Calculated properties

Cu2P7 in C2/m was studied in r²SCAN, where its average net Bader charge per Cu atom equals 0.31 e and its average net Bader charge per P atom equals -0.09 e.
Within r2SCAN with spin–orbit coupling, BiSrRbCl6 in P-31c is found to have a VB spin splitting of 0.00 meV, a coefficient α of the SOC-induced valence-band spin splitting of 0.00 eV Å, a SOC-induced conduction-band spin splitting of 0.00 meV and a k-linear conduction-band spin-splitting coefficient of 0.00 eV Å.
Within r²SCAN, PbAgNd in P6_3mc is found to have an unscreened plasma frequency of 1.65 eV, a Fermi velocity vF (rms) of 4.53 ×10⁵ m/s, a product of electrical resistivity ρ and carrier mean free path λ of 99.4 ×10⁻¹⁶ Ω m², a minimum plasma energy ħω_p of 1.14 eV, a maximum plasma energy ħω_p of 1.85 eV and a resistivity × MFP along the best axis of 84.6 ×10⁻¹⁶ Ω m².
Sn2In3PdSr3 in P-62m was studied in r²SCAN, where its volume per atom equals 28.1 Å³ per atom.